Computed values

trigonal HfGe$_{2}$O$_{6}$ (space group No. 162), gap: G0W0 by the Bethe-Salpeter equation (on r²SCAN's bands) => BSE binding energy of the lowest singlet exciton 0.770 eV, E(first bright exciton) − E(S$_{1}$) 64 meV, splitting between the lowest singlet and the first non-dark singlet 64 meV, first bright exciton's total oscillator strength 0.39 per nm³, oscillator strength of the first bright exciton along its strongest polarization direction 0.6 per nm³, ΔE$_{ST}$ 18.5 meV
orthorhombic In$_{5}$P$_{3}$S$_{3}$ (space group No. 25) by HSE => smallest vertical energy difference, up to 5 eV, between the electron band and the next band near the conduction band edge in HSE06 1.10 eV
cubic Ca$_{3}$La$_{2}$Ge$_{3}$O$_{12}$ (space group No. 230) by DD-r²SCANH with spin-orbit coupling => difference between the lowest direct and fundamental band gaps (E$_{dir}$ − E$_{g}$) in DD-r2SCANH 0.00 eV
HgCd2S3 (space group Cc), (33-1) surface by r²SCAN+rVV10 => γ$_{surf}$ 0.51 J/m^2
Cu2 Mg1 Si1 Te4 (space group I-42m) by r²SCAN => mass density 5.15 g/cm³, energy above the convex hull of competing phases 24 meV atom⁻¹, cohesive energy E$_{c}$ 3.25 eV/atom
tetragonal Sc$_{2}$WO$_{6}$ (space group No. 136) by Boltzmann equation in r²SCAN => wave-like tunneling fraction of the lattice thermal conductivity at 300 K calculated with r2SCAN 6.18 %, κ$_{ph}$ anisotropy ratio (max/min, 300 K, r2SCAN-BTE) 1.10, lowest directional κ$_{L}$ at 300 K (r2SCAN, phonon BTE) 9.48 W/m-K, mean phonon Γ/ω (r2SCAN, 300 K) 2.3 %, mean κ$_{lat}$ at T = 300 K obtained by solving the phonon Boltzmann equation with r2SCAN force constants 10.13 W/m-K
rhombohedral Li$_{2}$Sr$_{2}$Mg$_{15}$ (11$\bar{2}$3) (space group No. 166) by r²SCAN => γ$_{surf}$ 0.73 J/m^2
monoclinic Sn$_{2}$TeS (001) (space group No. 11) by r²SCAN+rVV10 => γ$_{surf}$ 0.23 J/m^2
Sr4In3Ge (space group Amm2) by r²SCAN => net magnetic moment μ 0.00 μ_B/atom
monoclinic Na$_{3}$NbO$_{4}$ (space group No. 12) by HSE => calculated lowest direct bandgap 5.70 eV, calculated E$_{g}$ (with SOC) 5.67 eV, mass density 3.84 g/cm³, energy above the convex hull of competing phases -94 meV atom⁻¹; vs expt.: density = 3.84 g/cm³ (monoclinic)
Mg3Ge9B36C (space group R3m) by r²SCAN, of the electrons alone, at long wavelengths => double refraction 0.061, optical index n 3.021
monoclinic Y$_{4}$Ni$_{2}$InSi$_{4}$ (space group No. 12) by r²SCAN+rVV10 => heat of formation -0.86 eV/atom
monoclinic Mn$_{2}$FeAl$_{4}$ (space group No. 12) by r²SCAN => bulk modulus B 114 GPa
tetragonal HfNbC$_{2}$ (space group No. 141) by r²SCAN => bulk modulus B 280 GPa
orthorhombic Sc$_{4}$P$_{3}$S (space group No. 65) by phonons alone in r²SCAN, at 300 K => electron MFP at 300 K (r²SCAN, incl. SOC correction if any) 16.2 nm, resistivity due to phonon scattering at 300 K, calculated with the r2SCAN functional and any correction for spin-orbit interaction 13.71 μΩ cm
TiFe6Ga6 (space group Immm) by r²SCAN => largest atom-resolved magnetic moment 2.50 μB, magnetic polarization J 0.90 T, absolute spin polarisation at the Fermi level 37 %, magnetic energy difference ΔE = E$_{other}$ − E$_{FM}$ (lowest-energy other order) 24 meV per magnetic atom